First-principles data

- a-In-Zn-O (cation ratio In:Zn = 1:2), Zn atom (bonded to 4 O; 3.50 Å from the defect) at an O vacancy holding two H (charge +2; as one H on metal and a hydroxyl; the missing O was bonded to 2 In and 2 Zn; nearest metals Zn at 1.9 Å, In at 2.0 Å, In at 2.3 Å, Zn at 3.0 Å and Zn at 3.5 Å): r2SCAN (remark: such values missed their lab check; a learned potential made the glass) quadrupole coupling C_Q of ⁶⁷Zn 28.7 MHz, field-gradient asymmetry η 0.67
- NH* on F-precovered Rh(111), 13.9 F nm⁻², surface cell area 1.01 nm²: optB88-vdW//rev-vdW-DF2 (remark: the same calculation in rev-vdW-DF2 missed its lab check on clean surfaces) formation energy (against NH3(g) and H2(g)) 1.26 eV, change in adsorption energy from the clean surface (positive if weaker) 1.51 eV
- Sn + Pb system (two neutral atoms in free space), unrestricted formalism, lowest electronic state obtained: scalar-relativistic r2SCAN net number of unpaired spins (0.4 Å apart) 2, net number of unpaired spins (0.45 Å apart) 2, net number of unpaired spins (0.6 Å apart) 4, net number of unpaired spins (0.7 Å apart) 2, net number of unpaired spins (0.8 Å apart) 2, net number of unpaired spins (0.9 Å apart) 2
- Al(CH3CH(CH3)O)(N(CH3)2)2 adsorbed on Al-terminated γ-TiAl(110): rev-vdW-DF2 C-O bond length within the adsorbate 1.46 Å, longest Al-N bond length within the adsorbate 1.99 Å, longest C-N bond length within the adsorbate 1.48 Å
- Mo(CH2CHCH2)4(g) + 24 N2O(g) → Mo(s) + 12 CO2(g) + 10 H2(g) + 24 N2(g): ωB97M-V with measured sublimation enthalpies (remark: this method missed its lab check) reaction enthalpy at 298 K -73.64 eV
- HfSiO4 in I41/amd, vacancy of O, net spin 0 μB at charge +2 and 1 μB at charge +1: HSE06 (remark: one charge is never the lowest (negative U)) mass-weighted displacement ΔQ between the charge states (+2/+1) 6.95 amu^½ Å, largest displacement of an atom between the charge states (+2/+1) 0.85 Å
- alpha-quartz SiO2 in P3221, Fe on Si's site, charge +1, spin 3/2, about C2 symmetry, nucleus: Fe with 4 O at 1.69 Å, part of the defect and with the most spin: PBEsol on HSE06 geometries net spin on the atom (in its Voronoi cell) 2.202 electrons
- CH3CCH on the Mo/Si-terminated (110) surface of tetragonal MoSi2: RPBE//rev-vdW-DF2 (remark: the same calculation in rev-vdW-DF2 missed its lab check on binding energies) harmonic free energy of adsorption at 10 Pa (200 °C) -0.68 eV, harmonic free energy of adsorption at 10 Pa (300 °C) -0.40 eV, harmonic free energy of adsorption at 10 Pa (400 °C) -0.12 eV
- the reaction cyclo[C(CHC)CHCCHCHCH]* + O* → cyclo[C(CHC)CCCHCHCH]* + OH* on Ru(0001): rev-vdW-DF2 (remark: a much lower path may exist) C-H distance in the transition state (breaking bond) 1.56 Å, H-O distance in the transition state (forming bond) 1.38 Å, magnitude of the transition state's imaginary frequency (rigid slab) 1484 cm-1, net Bader charge on the adsorbate in the transition state -1.60 e, zero-point correction to the forward barrier -0.12 eV
- Zr + Hg system (two neutral atoms in free space), head-on impact, CM-frame energies, lowest electronic state obtained: scalar-relativistic PBE0 (remark: not checked against measurements) distance of closest approach (at 1 eV) 2.287 Å, distance of closest approach (at 3 eV) 2.094 Å, distance of closest approach (at 10 eV) 1.815 Å, distance of closest approach (at 30 eV) 1.530 Å, distance of closest approach (at 100 eV) 1.226 Å, distance of closest approach (at 300 eV) 0.976 Å
- amorphous Si3N4 with 4.3 NH2 and 4.3 NH per nm², RuO4 adsorbed on a full inhibitor layer of octylphosphonic acid (bound by OctPO3H2 + NH2* → PC8H18O3* + NH3; 4.3 per nm²), less one molecule per cell,, 1.16 nm² cell: transition-state theory on r2SCAN+rVV10 (remark: not checked against measurements; one patch of a glass that a learned potential made; the reference layer relaxed to a lower form; the slab has a lower form; with estimated vibrations) Arrhenius activation energy of molecular desorption (250 °C) 0.29 eV, log10 of the prefactor of molecular desorption in s⁻¹ (250 °C) 15.4, log10 of the rate constant of molecular desorption in s⁻¹ (150 °C) 11.9, log10 of the rate constant of molecular desorption in s⁻¹ (250 °C) 12.6, log10 of the rate constant of molecular desorption in s⁻¹ (350 °C) 13.0
- oxygen vacancy in an O-excess (6.2 nm⁻²) stack of amorphous Al2O3 between Mo(110) electrodes, amorphous Al2O3 region, 5.9 Å away from the last atomic plane of the electrode at interface 2, bonded to 3×Al, 8.9×10¹³ cm⁻²: HSE06 (remark: one site in one model; unstable Bader basins) number of Bader electrons that the electrode gains from the defect 0.01
- gas-phase dissociative ionization e⁻ + Hf(NEt2)2 → Hf(NEt2) + NEt2⁺ (rearranged) + 2 e⁻: r2SCAN-D4//ωB97X-D3(BJ) (remark: not checked against measurements) thermochemical threshold energy at 0 K 8.74 eV
- AlN(0001) with 75% F coverage relative to the top-layer Al sites, Cl atom (bonded to Al of the surface; accepting an H bond from F) of reacted HCl (split into Cl (on Al) and H (on F)), surface concentration Γ = 1.00 nm⁻²: PBEsol ΔSCF on r2SCAN+rVV10 geometries (remark: its lab check passed, but had no case like this; the slab has an unscreened polarization field; the slab's own field lowers the top's lines by roughly 0.55 eV against the substrate's; other products may be lower) core-level Cl 2p3/2 binding energy (from the vacuum level of the adsorbate-free surface, calibrated to one measured line) 205.66 eV
- O-vacancy defect near the interface of an amorphous SiO2 film on amorphous InGaZnO4, 4.2 Å from interface 1 in a-InGaZnO4, coordinated by 1 Ga and 2 In, EF at the a-InGaZnO4 VBM, chemical potential referenced to O2 molecules: HSE06 (remark: one site in one model; not checked against measurements) formation energy (charge +1) 1.05 eV
- hafnium diantimonide in P4/nmm, crystal structure from r2SCAN: r2SCAN product ρλ of resistivity and mean free path (constant mean free path, along a) 14.4 ×10⁻¹⁶ Ω m², product ρλ of resistivity and mean free path (constant mean free path, along c) 51.2 ×10⁻¹⁶ Ω m², product ρλ of resistivity and mean free path (constant mean free path, from the conductivity's mean over directions) 19.0 ×10⁻¹⁶ Ω m²
- P42/nmc tetragonal HfO2 containing 12.5% lutetium and 12.5% tantalum on the metal sites, fully relaxed, single Hf24Lu4Ta4O64 SQS: PBEsol (remark: the same calculation in r2SCAN+rVV10 missed its lab check) energy relative to the polar Pca21 phase 37.2 meV per formula unit
- gas-phase ion-pair formation e⁻ + iPrCpH → iPrCp⁺ (rearranged) + H⁻ + e⁻, parent molecule: 1-isopropylcyclopentadiene: ωB97M-V//ωB97X-D3(BJ) (remark: not checked against measurements) thermochemical threshold energy at 0 K 9.68 eV
- amorphous InGaZnO4 with a low mass density of 5.53 g cm⁻³, O atom (bonded to 1 In and 2 Ga at 1.84 to 2.23 Å), melt-quench model no. 4, without defects: LAK on r2SCAN geometries (remark: such values missed their lab check; a learned potential made the glass; the sign means little, as η is near 1) quadrupole coupling C_Q of ¹⁷O 4.80 MHz
- freestanding (011)-oriented ZrO2 thin film 8 cation layers thick, cut from the ferroelectric orthorhombic Pca2_1 phase, polar axis [001], adsorbates: F⁻ (positive face) and H⁺ (negative face), 1 each per 38 Å²: r2SCAN+rVV10 (remark: not checked against measurements) spacing between cation layers 7 and 8 (counted from the polarization's positive face) 1.619 Å
- Si0.5Ge0.5(100)-(2×1), with one Cl on each dimer atom, etch step (*Si)2GeCl2 + Cl2(g) → (*Si)GeCl3 + *SiCl (Cl2 breaking the Ge-Si back bond; once the site has reacted with 1 Cl2), initial bond lengths at one Ge site: Ge–Cl 2.14 and 2.24 Å, Ge–Si 2.37 and 2.46 Å, cell area 1.22 nm²: RPBE//r2SCAN+rVV10 (remark: not checked against measurements; includes the strain of a crowded layer; one random arrangement of the alloy) adsorption energy before reaction (negative if bound) 0.17 eV, reaction energy (from the separated reactants to the product) -1.31 eV
- one added water molecule (whole or as two hydroxyls) in amorphous In-Zn oxide (In:Zn = 2:1), at a site beside a void where it rests at charge 0 as two hydroxyls, with O bonded to In at 2.19 Å, In at 2.22 Å, In at 2.29 Å, and O bonded to In at 2.14 Å, In at 2.22 Å, In at 2.50 Å: DD-PBE0 (remark: a learned potential made the glass; not checked against measurements, and a related check on crystals missed; one site in one model) energy as two hydroxyls less that as the whole molecule -0.32 eV
- the gas-phase reaction InH2(OH) → InH(OH) + H: a collision-limit estimate on ωB97M-V//PBE0-D3(BJ) (remark: not checked against measurements) log10 of an upper bound on the high-pressure rate constant in s⁻¹ (200 °C) -15.9, log10 of an upper bound on the high-pressure rate constant in s⁻¹ (300 °C) -10.2, log10 of an upper bound on the high-pressure rate constant in s⁻¹ (400 °C) -6.2
- alpha-Al2O3 in R-3c, Br migration by the interstitial mechanism, path: the lowest for long-range travel, charge +1: r2SCAN (remark: a rival form or path lies close; not checked against measurements) migration volume (positive if pressure raises the barrier) -1.0 Å³, slope of the migration barrier with tensile biaxial strain in the (001) plane 222 meV/%, slope of the migration barrier with tensile strain under uniaxial stress along [100] (minimum over orientations) 1 meV/%, slope of the migration barrier with tensile strain under uniaxial stress along [100] (maximum over orientations) 224 meV/%
- OH-terminated amorphous HfO2 (6.7 OH nm⁻²), reaction O-H* + HfCp(NMe2)3 → O-Hf(C5H5)(NMe2)2* + HNMe2 (HfCp(NMe2)3 = (cyclopentadienyl)tris(dimethylamido)hafnium) at a full inhibitor layer of pyrrole (bound by pyrrole + OH* → C4H4N* + H2O; 3.3 per nm²), 1.19 nm² supercell: ωB97M-V//r2SCAN+rVV10 (remark: not checked against measurements; one patch of a glass that a learned potential made) transition-state energy (relative to the separated reactants) 0.78 eV, activation barrier (from the adsorbed state) 1.96 eV, shift of the transition-state energy by the inhibitor (inhibited less uninhibited surface, each at its best site) 2.59 eV
- gas-phase negative ion formation via e⁻ + AuBr2 → AuBr + Br⁻: PBE0-D3(BJ)//ωB97X-D3(BJ) (remark: not checked against measurements; includes a large, rough spin-orbit shift) thermochemical threshold energy at 0 K -0.92 eV
- hydrogenated amorphous silicon nitride (a-SiN:H, 20 at.% H, Si44N62H26 supercell), reaction Si-N + HBr → Si-Br + H-N of one molecule with one Si-N bond, for one 1.74 Å bond chosen for a low-energy transition state, attacked Si bonded to 4 N, leaving N bonded to 1 H and 2 Si at 115° and 124° to that bond: r2SCAN+rVV10 (remark: this method missed its lab check on reaction energies; the glass is a bond-switching model; the molecule falls apart with no barrier; the attacked bond doesn't fully break; includes a lasting rearrangement of the glass) free energy of reaction (each gas at 1 bar, 25 °C) 0.12 eV, free energy of reaction (each gas at 1 bar, 400 °C) 0.73 eV, free energy of reaction (each gas at 1 bar, 900 °C) 1.51 eV
- hydroxylated wurtzite ZnO(0001), with 5.6 bridging OH per nm², after adsorbing 5.5 HF per nm², 1.08 nm² cell: HSE06//r2SCAN+rVV10 (remark: a rebuilt layer, which a real surface needn't reach; the polar slab has an unscreened field) highest occupied level of the slab's upper half (relative to vacuum) -8.36 eV, lowest unoccupied level of the slab's upper half (relative to vacuum) -5.35 eV
- amorphous indium gallium zinc oxide with an atomic ratio of In:Ga:Zn = 1:4:1, O atom (bonded to 1 In and 2 Ga at 1.82 to 2.07 Å), melt-quench model no. 1, without defects: LAK on r2SCAN geometries (remark: such values missed their lab check; a learned potential made the glass) quadrupole coupling C_Q of ¹⁷O 6.04 MHz
- gas-phase dissociation MeCp → C5H4 (SMILES [C]1C=CC=C1) + CH3, parent molecule: methylcyclopentadienyl radical: ωB97M-V//ωB97X-D3(BJ) (remark: not checked against measurements) bond dissociation energy at 0 K 4.54 eV
- gas-phase protolysis MoH2Cp2 + CH3OH → MoH2(CH3O)Cp + CpH: transition-state theory with Eckart tunneling on PW6B95-D3(BJ)//ωB97X-D3(BJ) (remark: the same calculation in ωB97M-V missed its lab check on rates) log10 of the rate constant in cm³ molecule⁻¹ s⁻¹ (100 °C, high-pressure limit) -38.5, log10 of the rate constant in cm³ molecule⁻¹ s⁻¹ (200 °C, high-pressure limit) -33.4, log10 of the rate constant in cm³ molecule⁻¹ s⁻¹ (300 °C, high-pressure limit) -30.1, log10 of the rate constant in cm³ molecule⁻¹ s⁻¹ (400 °C, high-pressure limit) -27.7
- the gas-phase dissociative ionization e⁻ + SnH2Me → SnH2⁺ (as loosely held pieces) + CH3 + 2 e⁻: B2GP-PLYP-D3(BJ)//ωB97X-D3(BJ) (remark: not checked against measurements) thermochemical threshold energy at 0 K 9.29 eV